{"formula": "Y3IrPd2In3", "sg": "P-62m, no. 189", "xc": "r²SCAN", "optical reflectivity R at 450 nm [%]": 49, "optical reflectivity R at 550 nm [%]": 45, "optical reflectivity R at 633 nm [%]": 47, "optical reflectivity R at 650 nm [%]": 48}